First-principles data

[PBEsol] Ag_6 on clean RuAl(110), unreacted adsorbed state (remark: the same calculation in r2SCAN+rVV10 missed its lab check; a larger cell may hold a lower, longer shape): energy of the heaped or upright form relative to the flat-lying form = 0.49 eV
[rev-vdW-DF2] Mg_6 on single-layer MoSe2, unreacted adsorbed state (remark: the same calculation in r2SCAN+rVV10 missed its lab check; a larger cell may hold a lower, longer shape; rests on an intact structure that is metastable against reacting with the surface): energy of the heaped or upright form relative to the flat-lying form = 0.27 eV
[rev-vdW-DF2] Pt_5 on single-layer MoTe2, unreacted adsorbed state (remark: the same calculation in r2SCAN+rVV10 missed its lab check): energy of the heaped or upright form relative to the flat-lying form = -0.70 eV
[PBEsol] Ir3 on F-terminated α-Al2O3(0001) (bridging F density 15.3 nm⁻²), unreacted adsorbed state (remark: the same calculation in r2SCAN+rVV10 missed its lab check): energy of the heaped or upright form relative to the flat-lying form = -0.21 eV
[PBEsol] Zn_6 on clean TiC(100), unreacted adsorbed state (remark: the same calculation in r2SCAN+rVV10 missed its lab check; a larger cell may hold a lower, longer shape): energy of the heaped or upright form relative to the flat-lying form = 0.04 eV
[PBEsol] Sn_5 cluster on uncovered β-Si3N4(0001), unreacted adsorbed state (remark: the same calculation in r2SCAN+rVV10 missed its lab check; the surface is metastable, as it has a lower form): energy of the heaped or upright form relative to the flat-lying form = 1.33 eV